First-principles data

[MACE-MPA-0 (machine-learned potential)] YNi3Cu2 [P6/mmm], +0.75% biaxial strain in the (0001) plane (remark: without LO-TO splitting): top optical phonon = 277 cm-1
[r²SCAN] intermetallic SrHg3Ga [I4mm] (remark: without LO-TO splitting): top optical phonon = 172 cm-1
[PET-MAD-S 1.6 (machine-learned potential)] LaHS2 [P21/m], uniaxial strain ε = -2% along [100] (remark: without LO-TO splitting): top optical phonon = 2668 cm-1
[GGA-PBEsol] MgH4O2I2 [C2/m] (remark: without LO-TO splitting): top optical phonon = 3372 cm-1